DFT results

r2SCAN predicts that tetragonal YbMnSb2 (P4/nmm) has an EFG V_zz (Mn) of 0.97 ×10²¹ V/m², a quadrupole asymmetry parameter for manganese of 0.00, a magnitude of the Mn quadrupole coupling constant of 7.74 MHz and a highest pure quadrupole resonance frequency of manganese of 2.32 MHz.
HSE06 gives monoclinic ScCr3O9 (Cc) a calculated smallest valence-to-conduction band separation at the same k-point of 2.29 eV.
r²SCAN shifted to the HSE06 gap predicts that AgScP2O7 (P21/c) has a refractive index n (λ → ∞) of 1.71, an electronic dielectric constant of 2.91, a RI at 589 nm of 1.72, an optical anisotropy Δn in the long-wavelength limit of 0.019, a refractive-index anisotropy at 589 nm of 0.020 and an Abbe value of 57.
r2SCAN gives tetragonal SrCaSbF2 (I4mm) a D(E_F) with spin-orbit interaction of 0.14 per eV per atom.
r2SCAN gives orthorhombic NiPd3 (Pmm2) an imaginary part of the interband dielectric function at 0.5 eV of 115, an imaginary part of the interband dielectric function at 0.75 eV of 70, an imaginary part of the interband dielectric function at 1 eV of 44, an imaginary part of the interband dielectric function at 1.25 eV of 32, an imaginary part of the interband dielectric function at 1.5 eV of 26 and an imaginary part of the interband dielectric function at 2 eV of 19.
r2SCAN gives Sc2IrPd3Sn4 (P-4m2) a calculated energy gap including spin-orbit interaction of 0.00 eV.
r²SCAN+U shifted to the HSE06 gap gives Mn2VO5 (C2/c) a refractive index n (λ → ∞) of 2.36, an electronic dielectric constant of 5.57, a RI at 589 nm of 2.99, an optical anisotropy Δn in the long-wavelength limit of 0.252, a refractive-index anisotropy at 589 nm of 1.114 and a photon energy at which the direct absorption coefficient reaches 1 μm⁻¹ of 1.96 eV.
r2SCAN gives Ca4Ag3Sn (R-3m) a stiffness matrix element C11 of 76.9 GPa, a stiffness matrix element C12 of 27.9 GPa, a stiffness matrix element C13 of 20.9 GPa, a stiffness matrix element C33 of 74.9 GPa, a stiffness matrix element C44 of 21.2 GPa and a stiffness matrix element C14 of -6.5 GPa.
r2SCAN predicts that rhombohedral Rb2LiZnF6 (R-3m) has a mean Bader basin volume V_Bader of Rb of 22.8 Å^3, a mean Bader basin volume V_Bader of Li of 3.1 Å^3, a mean Bader basin volume V_Bader of Zn of 7.3 Å^3 and a mean Bader basin volume V_Bader of F of 14.1 Å^3.
r2SCAN predicts that tetragonal Pd6AgGa (P4/mmm) has an enthalpy of formation of -0.24 eV atom⁻¹.
r²SCAN+rVV10 shifted to the HSE06 gap gives monoclinic AgAuO2 (C2/m) a calculated blueshift of the absorption onset from the bandgap of 0.39 eV, a photon energy at which the direct absorption coefficient reaches 10 μm⁻¹ of 1.63 eV, an α at 589 nm (direct transitions only) of 14 per μm and an ideal solar conversion efficiency of a 0.5 micron thick PV cell without phonon-assisted absorption of 21.6 %.
r2SCAN predicts that rhombohedral Li4Sn3O8 (R-3m) has an in-plane (ab) hole effective mass of 9.8 m₀ and a m*_h,∥c of 2.7 m₀.
r2SCAN predicts that Sc6Pd5Si (Cmmm) has a volume of 17.9 Å³/atom.
r2SCAN gives orthorhombic Er3B5O12 (Pmna) (remark: 4f levels left out) a distance to the convex hull of 10 meV/atom and a calculated density of 6.79 g/cm^3.
r2SCAN gives KCaNb2O6F (Imma) a mean Bader basin volume V_Bader of K of 16.7 Å^3, a mean Bader basin volume V_Bader of Ca of 12.3 Å^3, a mean Bader basin volume V_Bader of Nb of 8.9 Å^3, a mean Bader basin volume V_Bader of O of 14.2 Å^3 and a mean Bader basin volume V_Bader of F of 14.9 Å^3.
r2SCAN gives monoclinic Sc3PTe2 (C2/m) a reflectance at 450 nm of 30 %, a reflectance at 550 nm of 29 %, a reflectance at 633 nm of 31 % and a reflectance at 650 nm of 31 %.